compound & symmetry & case & functional & remark & ballistic conductance per width (Fermi level shifted by -0.2 eV) [G₀/nm] & ballistic conductance per width (Fermi level shifted by -0.1 eV) [G₀/nm] & ballistic conductance per width (Fermi level shifted by +0.1 eV) [G₀/nm] & ballistic conductance per width (Fermi level shifted by +0.2 eV) [G₀/nm] \\
\hline
gold dialuminide & Fm$\bar{3}$m & suspended (100)-oriented film, 1.1 nm in thickness,, thickness 7 atomic layers, two Al-terminated surfaces, T = 300 K, I ∥ [011] & DFT-r2SCAN & not checked against measurements & 9.70 & 9.88 & 9.63 & 9.39 \\